DFT results

Task: estimate the r2SCAN+U result for KTiF4 [P4/mmm].
Answer: largest atomic magnetic moment 0.70 μ_B, J_s 0.00 T and energetic preference for ferromagnetism over the lowest-lying alternative ordering -26 meV per magnetic atom

Q: What does r2SCAN meta-GGA give for cubic Mn₂CoSn [F-43m]?
A: The density is 8.13 g cm⁻³, the E_coh per atom is 3.63 eV atom⁻¹ and the density of states at the Fermi level is 0.40 per eV per atom.

Task: estimate the PBEsol+U+V (U and V by linear response) result for Na2WTcO6 [P21/c] (element: Tc).
Answer: largest magnetic moment on any atom calculated with PBEsol+U+V 1.60 μ_B

Q: What does HSE06 hybrid DFT give for alpha-sodium hydroxide [Cmcm]?
A: The computed direct band gap is 4.92 eV.

Q: What does r2SCAN+rVV10 give for cubic Rb₂TcI₆ [Fm-3m]?
A: The density is 4.80 g cm⁻³, the E_compound − E_competing phases is -53 meV/atom and the E_coh per atom is 2.82 eV atom⁻¹.

Q: What does r2SCAN+U give for orthorhombic Cs₂Co₂O₅ [Cmc2₁]?
A: The density is 4.43 g cm⁻³.

Task: estimate the r2SCAN+rVV10 result for CsGdZnTe3 [Cmcm].
Answer: density 5.68 g cm⁻³, E_compound − E_competing phases -20 meV/atom and E_coh per atom 3.67 eV atom⁻¹
In experiments on it, the density is 5.679 g/cm³ (orthorhombic, 153 K, calculated from X-ray cell).

Q: What does r2SCAN meta-GGA give for Pa2Mo2O11 [Cmm2]?
A: The computed energy gap is 3.29 eV.

Q: What does r2SCAN meta-GGA give for Sr2NiCoO6 [C2/m]?
A: The cell volume per atom is 11.4 A^3/atom.

Q: What does r2SCAN meta-GGA give for rhombohedral PbMg(TeO₃)₂ [R-3]?
A: The net spin moment is 0.00 μB/atom.

Task: estimate the r2SCAN+U result for rhombohedral CrWCl₆ [R-3].
Answer: largest atomic magnetic moment 2.91 μ_B, J_s 0.40 T and energetic preference for ferromagnetism over the lowest-lying alternative ordering 16 meV per magnetic atom

Q: What does r2SCAN meta-GGA give for orthorhombic bismuth trifluoride [Ama2]?
A: The E_f is -2.59 eV atom⁻¹.
Experimentally, BiF3 (phase not stated) has a formation enthalpy of -909.2 kJ/mol (298.15 K).

Q: What does r2SCAN+U+rVV10 give for groutite (manganese oxyhydroxide)?
A: The largest atomic magnetic moment is 3.30 μ_B, the J_s is 0.00 T and the energetic preference for ferromagnetism over the lowest-lying alternative ordering is -35 meV per magnetic atom.

Task: estimate the r2SCAN meta-GGA result for hexagonal OsBe₂ [P-62m].
Answer: E_f 0.10 eV atom⁻¹

Q: What does r2SCAN meta-GGA give for CaNi2Be2 [I4/mmm]?
A: The cell volume per atom is 13.5 A^3/atom.

Q: What does r2SCAN meta-GGA give for orthorhombic RbHgF₄ [Cmmm]?
A: The density is 5.56 g cm⁻³, the E_compound − E_competing phases is 39 meV/atom and the E_coh per atom is 2.67 eV atom⁻¹.